Task: estimate the r2SCAN+rVV10//rev-vdW-DF2 result for Rh(MeCp) adsorbed on Rh(211) precovered with 5.6 O per nm² (simulation cell of 1.07 nm² in the surface plane) (remark: the same calculation in rev-vdW-DF2 missed its lab check on clean surfaces; the search may have missed a lower arrangement of the layer; the slab's lower magnetic state isn't used).
Answer: formation energy referenced to solid Rh and gas-phase CH4 and H2 5.26 eV

Q: What does r2SCAN ΔSCF on r2SCAN+rVV10 geometries give for an O atom (bonded to C, and to In of the surface) of intact adsorbed HCOOH on hydroxylated (111) surface of bixbyite-type In2O3 with a bridging OH coverage of 3.4 nm⁻² (coverage 0.56 × 10¹⁴ cm⁻²) (remark: not checked against measurements; at best metastable, as a reacted form is lower)?
A: The ΔBE(O 1s) vs. O bonded to C in HCOOH(g) is -3.79 eV, the O 1s BE shift, initial-state part (reference: O bonded to C in gas-phase HCOOH) is -1.43 eV and the final-state contribution to the O 1s core-level shift relative to O bonded to C in gas-phase HCOOH is -2.36 eV.

Q: What does ωB97M-V//ωB97X-D3(BJ) give for the vapor-phase conversion of WH2F4 and SiH4 into WH3F3 and SiH3F by exchange of ligands (remark: not checked against measurements)?
A: The ΔH_rxn at 298 K is -42.6 kJ/mol, the free enthalpy of reaction Δ_rG at 100 °C and 1 bar is -53.0 kJ/mol, the free enthalpy of reaction Δ_rG at 200 °C and 1 bar is -55.8 kJ/mol, the free enthalpy of reaction Δ_rG at 300 °C and 1 bar is -58.6 kJ/mol and the free enthalpy of reaction Δ_rG at 400 °C and 1 bar is -61.4 kJ/mol.

Task: estimate the RPBE//rev-vdW-DF2 result for the reaction Sc(N(CH3)2)3* → Sc(N(CH3)2)2* + N(CH3)2* on Al/Sc-terminated Al3Sc(111) precovered with 5.4 C2H5 per nm² (2.03 nm² cell) (remark: the layer rearranges into a higher form than its reference, and a lower one may exist; the reactant is unbound in this method, so this means little).
Answer: activation energy (E_a) relative to the adsorbed reactant state 2.82 eV

Task: estimate the HSE06 (partly with r2SCAN force constants) + T-matrix and Boltzmann transport result for W on C's site in 4H-SiC in P63mc (4H polytype, hexagonal (h) C site, charge +3, 1 unpaired electron, W relaxed off the site, like an interstitial beside a vacancy, no free-carrier scattering, 1e20 defects/cm³, averaged over directions) (remark: the same calculation in r2SCAN missed its lab check on dopants that give free carriers; the defect's scattering is probably a little low; leaves out scattering by the defect's spin or reorientation; from a small supercell, whose images affect the defect strongly).
Answer: κ_ph at 300 K for a 20 nm phonon-boundary scattering length 19.8 W m-1 K-1, κ_ph at 300 K for a 100 nm phonon-boundary scattering length 33.0 W m-1 K-1 and κ_ph at 300 K for a 1000 nm phonon-boundary scattering length 44.0 W m-1 K-1

Task: estimate the r2SCAN result for interstitial hydrogen (H_i) in cubic Sc2O3 in Ia-3, cubic (spin magnetic moments of 0 and 1 μB in charge states +1 and 0, respectively) (remark: one charge is never the lowest (negative U)).
Answer: mass-weighted atomic displacement between the relaxed +1 and 0 charge states 2.85 amu^½ Å and largest single-atom relaxation between charge states +1 and 0 1.83 Å

Q: What does HSE06 give for the silicon-niobium pair (Si_Hf–Nb_Hf) in monoclinic HfO2 (charge 0, spin 1/2, about C1 symmetry, nucleus: Hf with 7 O at 2.05 to 2.25 Å, 3.42 Å from the atom with the most spin) (remark: hardly checked against measurements for such a metal; the isotropic part lacks core polarization)?
A: The ¹⁷⁷Hf Fermi contact hyperfine interaction is 12.2 MHz and the dipolar ¹⁷⁷Hf hyperfine coupling constant T (A∥ = a_iso + 2T) is -0.27 MHz.

Task: estimate the HSE06 result for an added N atom (bonded to 2 O at 1.21 to 1.25 Å and 1 In at 2.41 Å; 1.5 Å into the amorphous In3GaZn2O8 from the interface) at an O vacancy with added NH (charge +6; 0.7 Å into the amorphous In3GaZn2O8 from the interface) in a stack of amorphous In3GaZn2O8 capped with amorphous HfO2 (remark: one small model of the interface; includes a wider rearrangement of the stack; atoms move off their sites; the passivant doesn't stay bonded at the defect; a lower structure may be missing).
Answer: N IAO charge (ground state) 0.36 e

Task: estimate the PBE0-D3(BJ)/SMD//B3LYP-D4 result for Si–N scission by H3PO4(aq) at Si(NH2)2-NH in cyclo-Si(NH2)2NH(SiH2NH)3 (Si3N4 cluster model) (plus 3 explicit H2O, etchant conc. 1 M, proceeding associatively) (remark: this method missed its lab check).
Answer: reactant-complex free energy at 25 °C, referenced to the free reactants -24.8 kJ/mol, ΔG_TS1 relative to the sum of the isolated reactants (Si–O bond making, T = 25 °C) 11.4 kJ/mol, free-energy difference at 25 °C (first intermediate, an adduct, minus separated reactants) -38.0 kJ/mol, Gibbs free energy of the second transition state (H transfer) relative to the separated reactants at 25 °C -41.1 kJ/mol, relative Gibbs energy of the adduct INT2 (25 °C, separated reactants as zero) -45.2 kJ/mol and Gibbs free energy of TS3 (Si-N bond cleavage) relative to the separated reactants at 25 °C -25.4 kJ/mol

Task: estimate the optB88-vdW//rev-vdW-DF2 result for SiH2I2(ads) → SiH2I(ads) + I(ads) on Si-terminated CoSi2(111), PF3-precovered at 1.8 nm⁻² (simulation cell of 1.12 nm² in the surface plane) (remark: not checked against measurements).
Answer: Δ_rE for separately adsorbed species -0.89 eV

Task: estimate the HSE06 on r2SCAN geometries result for cubic SrTiO3 (Pm-3m) doped with Ta on 6.25% of the Ti sites (1.0×10²¹ cm⁻³) (periodic charge-neutral doping, pristine r2SCAN lattice constants, SOC not included) (remark: not checked against measurements; forms that distort the whole host were lower).
Answer: free electrons per dopant 1

Q: What does r2SCAN give for a Ga atom (bonded to 5 O; 3.87 Å from the defect) at an O vacancy with one H 4.1 Å away (charge -1; as H on metal; the missing O was bonded to 3 In and 1 Ga; the metals nearest to the vacant site are In at 1.6 Å, In at 1.7 Å, In at 2.5 Å, In at 3.3 Å and In at 3.4 Å) in non-crystalline In–Ga–Zn oxide with [In]:[Ga]:[Zn] = 4:1:1 (remark: such values missed their lab check; a learned potential made the glass; it may ionize in a larger cell; metals trap two of the electrons, and in HSE06 such forms are almost never as stable as charge +1)?
A: The nuclear quadrupole coupling constant C_Q of ⁷¹Ga is 14.5 MHz and the EFG asymmetry parameter η is 0.51.

Q: What does PBEsol give for the solute Co on the (111) surface of Pt in Fm-3m (unreconstructed, with the B step (close-packed, with a triangular microfacet), on the vicinal (332) surface with terraces 12.8 Å wide, one Co per 8.3 Å of step, with Co as an adatom on the terrace, in an fcc hollow) (remark: converged only to about 0.04 eV)?
A: The work function change relative to the clean surface is -0.59 eV.

Q: What does r2SCAN with half a core hole give for an O atom (neighbours Zn at 1.95 Å (which has 4 O), Zn at 1.97 Å (4 O), Zn at 2.08 Å (5 O), Zn at 2.12 Å (5 O)) in amorphous indium zinc oxide with an atomic In:Zn ratio of 1:3 (quench 7, defect-free, rearranged to lower energy, 1 eV broadening, energies calibrated to expt. ZnO peak) (remark: not checked against measurements; a learned potential made the glass)?
A: The maximum cross-section σ_max of the 1st of 2 O K-edge absorption peaks is 1.03 Mb and the O K-edge XAS peak cross-section (peak 2 of 2) is 0.79 Mb.

Q: What does a mean-field microkinetic model on RPBE//rev-vdW-DF2 (worse than guessing on published processes) give for thermal ALD of RuAl on Al-terminated RuAl(100) from Ru3(CO)12, then AlH(CH3)2 (doses: 10 Pa for 2 s then 100 Pa for 10 s, with 5 s purges) (remark: this model missed its lab check; growth from the precursor alone may be false; the model has no sink for the precursor's carbon, so any that stays limits growth; some by-products' volatility is assumed; the cycles deposit an excess of the co-reactant's metal, with solid C favoured; the co-reactant alone keeps depositing its own metal)?
A: The net Al gain per ALD cycle at a substrate temperature of 400 °C is 1.9 atoms/nm².

Q: What does PBEsol on r2SCAN geometries give for cadmium diffusion by exchange with a vacancy in IrAl in Pm-3m, cubic (on the Al sublattice, in a pair with one Al vacancy) (remark: not checked against measurements; activation energies built on it missed their lab check)?
A: The migration energy for three-dimensional diffusion is 2.31 eV and the highest saddle-point energy for solute jumps, relative to the most stable solute–vacancy pair is 2.31 eV.